Computed values

Formula & System & Method & Remark & Total electron-impact ionization cross section at 10 eV [Å²] & Total electron-impact ionization cross section at 12 eV [Å²] & Total electron-impact ionization cross section at 15 eV [Å²] & Total electron-impact ionization cross section at 20 eV [Å²] & Total electron-impact ionization cross section at 30 eV [Å²] & Total electron-impact ionization cross section at 50 eV [Å²] \\
\hline
gaseous SeOF & name: fluorooxoselenium & binary-encounter-Bethe (BEB) theory on G0W0 levels//ωB97X-D3(BJ) & not checked against measurements & 0.000310 & 0.112 & 0.505 & 1.63 & 3.53 & 5.38 \\